Simulation summary

[PBEsol on HSE06 geometries] c-Si, Ge in an interstitial position (Ge_i), charge +1, spin 1/2, about C3v symmetry, nucleus: Si with 4 Si at 2.35 to 2.41 Å, 2.97 Å from the atom with the most spin, mean of 3 alike (remark: this charge is never the stable one; probably depends on the cell's size): spin-up minus spin-down electron count in the atom's Voronoi cell = 0.017 electrons
[r2SCAN on HSE06 geometries] 4H-SiC (space group P63mc, no. 186), O dopant on a C site (OC), 4H polytype, charge +1, spin 1/2, on the hexagonal site of C, about Cs symmetry, nucleus: Si with 4 C at 1.87 to 1.89 Å, 2.89 Å from the atom with the most spin: spin-up minus spin-down electron count in the atom's Voronoi cell = 0.026 electrons